With ωB97M-V//r²SCAN+rVV10, we obtain for SiMe3(NHSiMe3) adsorbed on Si0.5Ge0.5(100), with OH on each dimer's Si and H on its Ge, on alternate sides of the row (coverage 0.82 per nm², intact) (remark: not checked against measurements; one random arrangement of the alloy) an adsorption energy, defined as E(adsorbate/surface) − E(surface) − E(free adsorbate) of -0.83 eV.
Calculations on Ga on Zr's site next to Sr on Zr's site in monoclinic ZrO2 (P21/c) (charge -3) with r2SCAN (remark: such values missed their lab check, which had only other elements) yield an initial-state Zr 3d core-level shift ΔEB with respect to the perfect crystal for the atom at 2.9 Å from the defect centre of -0.90 eV and an initial-state Zr 3d core-level shift ΔEB with respect to the perfect crystal for the atom at 3.0 Å from the defect centre of -0.57 eV.
With r2SCAN, we obtain for magnesium and molybdenum co-doped tetragonal-phase ZrO2 (P42/nmc), at 6.25% and 6.25% of cation sites, respectively (stress-free, one quasi-random Zr28Mg2Mo2O64 cell) (remark: not checked against measurements; the tetragonal cell is distorted, and is tetragonal only on average; the cell is held, and may deform if free) a mean optical dielectric constant of 5.05.
Calculations on Pt in an interstitial position (Pt_i) in rutile F2Mg with r2SCAN yield a closest platinum–fluorine distance, charge state +4 of 1.94 Å, a closest platinum–fluorine distance, charge state +3 of 1.96 Å, a closest platinum–fluorine distance, charge state +2 of 1.97 Å, a closest platinum–fluorine distance, charge state +1 of 2.02 Å, a closest platinum–fluorine distance, charge state 0 of 2.00 Å and a closest platinum–magnesium distance, charge state -2 of 2.39 Å.
With DD-r²SCAN, we obtain for Bi replacing Si (Bi_Si) in sinoite (N2OSi2) (net spin 1 μB at charge -2 and 0 μB at charge -3, in a metastable form at charge -2) (remark: it has rearranged away from the named sites; one charge is never the lowest (negative U); the same atoms are lower as another defect; such values missed their lab check) a structural relaxation energy of the q = -2 state from the atomic positions of the q = -3 state of 1.29 eV and a structural relaxation energy of the q = -3 state from the atomic positions of the q = -2 state of 1.81 eV.
Calculations on a Si dangling bond with three N back-bonds and added SH near the Si3N4 interface on the polar faces of GaN (1.0 Å into the amorphous Si3N4 from interface 2, the N face, (000-1), of GaN against Si3N4) with HISS (remark: one site in one model; the site was built around H, so may be tight; a lower structure may be missing; a nearby site is lower; a lower state of another sort isn't counted; not checked against measurements) yield a binding energy of SH at the defect relative to a free SH radical (positive if bound), same charge +1 before and after of 0.46 eV.
With r²SCAN+rVV10, we obtain for the reaction Sn(C2H5)3* + F* + Zn(C2H5)2(g) → Sn(C2H5)4* + ZnF(C2H5)(g) at a top Sn atom (originally bonded to 6 F) on SnF4(001) surface (1.65 nm² cell) (remark: not checked against measurements; a ligand is more a radical than an anion; a state is an ion pair, not a neutral adsorbed molecule; a state may be metastable; its electronic state is in doubt) an energy of reaction for ligand uptake of 1.61 eV.
Calculations on an antipolar o-Hf0.5Zr0.5O2 (211) film (Pbca, freestanding, 5 cation layers thick) (indexed on a 10.0 × 5.2 × 5.1 Å cell, Hf and Zr in alternate planes, in-plane lattice relaxed, with areas as cut, bare) with r²SCAN+rVV10 (remark: not checked against measurements) yield a mean M–(μ_2-O) bond distance on the face with the higher vacuum energy level of 1.99 Å, an average partial charge (Bader) of O with cation coordination number 2 at the higher-vacuum-level termination of -1.25 e, a mean M–(μ_3-O) bond distance on the face with the higher vacuum energy level of 2.15 Å, an average partial charge (Bader) of O with cation coordination number 3 at the higher-vacuum-level termination of -1.34 e, a mean M–(μ_4-O) bond distance on the face with the higher vacuum energy level of 2.17 Å and an average partial charge (Bader) of O with cation coordination number 4 at the higher-vacuum-level termination of -1.34 e.
Calculations on an O atom (bonded to 2 Ga and 1 Zn; 2.82 Å from the defect) at interstitial H (charge -1; as a hydroxyl; nearest metals Zn at 2.4 Å, Zn at 2.5 Å, Ga at 2.6 Å, Ga at 2.8 Å and Zn at 3.0 Å) in gallium zinc oxide (amorphous, 1 Ga per 1 Zn) with LAK on r²SCAN geometries (remark: such values missed their lab check; a learned potential made the glass; metals trap two of the electrons; includes a lasting rearrangement of the glass) yield a ¹⁷O C_Q of 4.41 MHz.
Calculations on an O atom (bonded to 1 In and 3 Zn; 2.90 Å from the defect) at an O vacancy holding one H (charge -1; as H on metal; the missing O was bonded to 1 In and 3 Zn; nearest metals In at 1.7 Å, Zn at 1.9 Å, Zn at 2.0 Å, Zn at 2.2 Å and Zn at 3.1 Å) in indium zinc oxide (amorphous, 1 In per 3 Zn) with HSE06 on r²SCAN geometries (remark: such values missed their lab check; a learned potential made the glass; it may ionize in a larger cell; metals trap two of the electrons, and in HSE06 such forms are almost never as stable as charge +1; the sign means little, as η is near 1) yield a ¹⁷O C_Q of -1.18 MHz.
Calculations on an O atom (bonded to 4 In; 2.89 Å from the defect) at interstitial H (charge -1; as a hydroxyl; nearest metals In at 2.4 Å, Ga at 2.4 Å, In at 2.6 Å, In at 2.6 Å and In at 3.1 Å) in indium gallium oxide (amorphous, 2 In per 1 Ga) with r2SCAN (remark: such values missed their lab check; a learned potential made the glass; metals trap two of the electrons, and in HSE06 such forms are almost never as stable as charge +1; includes a lasting rearrangement of the glass; the sign means little, as η is near 1) yield a ¹⁷O C_Q of 2.87 MHz and a quadrupolar asymmetry parameter ηQ of 0.95.
Calculations on an O atom (bonded to 2 In, 1 Ga and 1 Zn; 3.57 Å from the defect) at an O vacancy with two H 2.1 and 4.1 Å away (charge +2; as one H on metal and a hydroxyl; the missing O was bonded to 1 In and 2 Ga; the metals nearest to the vacant site are Ga at 2.4 Å, In at 2.5 Å, Ga at 2.6 Å, In at 3.2 Å and In at 3.3 Å) in a-InGaZnO (In:Ga:Zn = 3:2:1) with r2SCAN (remark: such values missed their lab check; a learned potential made the glass) yield a ¹⁷O C_Q of 1.27 MHz and a quadrupolar asymmetry parameter ηQ of 0.60.
With HSE06, we obtain for the H-vacancy pair (H_i–V_Ge) in diamond-cubic Ge (in its lowest form at each charge) (remark: the spin is unsure) a min eig(Pij), elastic dipole tensor, q = -1, EF − E_VBM = 0 (positive for expansion) of -6.8 eV, an intermediate principal value of the elastic dipole tensor (positive = expansive) for charge state -1, Fermi level at the VBM of -6.8 eV and a P1 in the -1 charge state for EF = Ev (elastic dipole principal values ordered P1 ≥ P2 ≥ P3, positive for dilatation of the crystal) of 1.3 eV.
With r2SCAN, we obtain for vacancy-assisted Ru migration in AlNi (Pm-3m, #221) (starting from Ru on Al's site and a vacancy of Al, whose lowest pair has Ru moved to Ni's site, rich limits set by the pure elements or spontaneous vacancies, ignoring other compounds) (remark: this method missed its lab check; a lower, disordered structure isn't counted; an upper bound; diffusion in real samples may be far faster) an activation energy for diffusion including vacancy formation in the nickel-rich limit of 2.90 eV and an activation energy for diffusion including vacancy formation in the aluminum-rich limit of 3.95 eV.
With PBEsol, we obtain for the band of the Mo-O stretch of O bonded to Mo and two Ti (one mode per cell) at the reacting site after the step MoO2Cl2 → MoO2Cl* + Cl* on bare anatase TiO2(101) (1.2 nm² cell) (remark: such values missed their lab check in r2SCAN+rVV10; the product may have lower forms) a harmonic wavenumber of 763 cm^-1.
Calculations on an O atom (neighbours In at 2.05 Å (which has 5 O), In at 2.11 Å (6 O), In at 2.12 Å (6 O)) in indium zinc oxide (amorphous, 5 In per 1 Zn) (defect-free, quenched sample 1, 1 eV broadening, energy scale calibrated to ZnO's measured peak) with r²SCAN with half a core hole (remark: such values missed their lab check; a learned potential made the glass) yield an O K-edge absorption onset at a cross section of 0.25 Mb of 531.30 eV, a centroid energy of the O K-edge absorption spectrum between 528 and 548 eV of 538.28 eV, an O K-edge XANES peak energy (peak 1 of 2) of 533.9 eV and an energy of the 2nd of 2 peaks in the O K-edge XANES of 538.6 eV.